{"compound": "Si0.5Ge0.5(100) dimer row with OH on Si and H on Ge in every dimer, alternating side to side", "system": "band of the skeletal bend at Mo bonded to Cl and three O (one mode per cell) at the reacting site after the step O-H* + MoO2Cl2 → O-MoO2Cl* + HCl, cell area 1.2 nm²", "method": "rev-vdW-DF2", "remark": "not checked against measurements; one random arrangement of the alloy; the product may have lower forms", "infrared intensity (per cell, field normal to the surface) [km/mol]": 0.0}
{"compound": "an intermediate of the gas-phase ligand exchange MoO2Br2 + TiCl4 → MoO2BrCl + TiBrCl3", "system": "singlet, whose only reacting bonds are the old Mo-Br and the new Mo-Cl, off the path", "method": "ωB97X-D3(BJ)", "Mo-Br distance (bond that the reaction breaks) [Å]": 2.44, "Mo-Br Mayer bond order (bond that the reaction breaks)": 1.12, "Ti-Cl distance (bond that the reaction breaks) [Å]": 4.79, "Ti-Cl Mayer bond order (bond that the reaction breaks)": 0.00, "Mo-Cl distance (bond that the reaction forms) [Å]": 2.26, "Mo-Cl Mayer bond order (bond that the reaction forms)": 1.14}
{"compound": "substitutional Cl on the O site in amorphous In-Zn-O (In:Zn = 1:3)", "system": "mean across sites", "method": "DD-PBE0", "remark": "a learned potential made the glass; not checked against measurements; some sites trap no further electrons; some of its traps are shallow in r2SCAN, and may ionise in a larger cell", "transition level below conduction band (+1/-1) [eV]": -1.03}
{"compound": "antiferrodistortive TiSrO3", "system": "point defect Co_Ti, charge +1, spin 1, about C1 symmetry, nucleus: O with 1 Co at 1.75 Å, 1 Ti at 2.27 Å and 4 Sr at 2.66 to 2.83 Å, 1.75 Å from the atom with the most spin", "method": "r2SCAN on HSE06 geometries", "remark": "a lower, rearranged state exists; some of the distortion may be the host's own; in a test radical the isotropic part was over 25% off the all-electron value", "isotropic ¹⁷O hyperfine coupling a [MHz]": -19.5, "axial ¹⁷O hyperfine coupling b (A∥ = a + 2b) [MHz]": 14.1}
{"compound": "wurtzite GaN", "space_group": "P6_3mc", "system": "point defect Os_Ga, charge 0, spin 1/2, about Cs symmetry, nucleus: Ga with 4 N at 1.95 to 1.96 Å, 3.19 Å from the atom with the most spin, mean of 2 alike", "method": "HSE", "remark": "the isotropic part lacks core polarization", "isotropic ⁶⁹Ga hyperfine coupling a [MHz]": 10.3, "axial ⁶⁹Ga hyperfine coupling b (A∥ = a + 2b) [MHz]": -0.53}
{"compound": "In-Ga-O in the amorphous phase (In:Ga at. ratio 3:1)", "system": "O atom (bonded to 3 In and 1 Ga; 2.63 Å from the defect) at an O vacancy holding one H (charge +1; as H on metal; the missing O was bonded to 3 In and 1 Ga; nearest metals In at 2.1 Å, Ga at 2.2 Å, In at 2.2 Å, In at 2.5 Å and In at 3.4 Å)", "method": "r²SCAN", "remark": "such values missed their lab check; a learned potential made the glass", "quadrupole coupling C_Q of ¹⁷O [MHz]": -2.24, "field-gradient asymmetry η": 0.60}
{"compound": "a bilayer of PtSSe (Se-Pt-S from the bottom) on SnS2 sliding from AbC AbC to AbC BcA stacking", "system": "sites lettered from the bottom, anions in capitals, strained to a common lattice", "method": "DFT-LDA", "remark": "not checked against measurements; the LDA lacks long-range dispersion", "interlayer binding energy (in AbC BcA stacking) [meV/Å²]": 12.87}
{"compound": "bare NiAl(110) surface", "system": "ordered monolayer of the thiol C2H6S (R-SH → RS* + ½ H2, R = ethyl), surface density 3.46 molecules per nm², 2 in each cell", "method": "rev-vdW-DF2", "remark": "not checked against measurements", "reaction energy per molecule (from the uncoated surface and the gas, negative if favourable) [eV]": -1.27, "reaction energy per area (from the uncoated surface and the gas, negative if favourable) [eV/nm²]": -4.4, "work function of the uncoated surface [eV]": 4.91}